DFT results

With r2SCAN+rVV10, we obtain for monolayer ZrSe<sub>3</sub>/HfN(100) (remark: the sheet didn't stay whole) a work per unit area to rigidly separate the interface of 2.531 J/m², an interfacial separation d<sub>int</sub> of 2.74 Å, a contact work function of 2.330 eV and a ΔE<sub>vac</sub> on adding the sheet of 2.869 eV.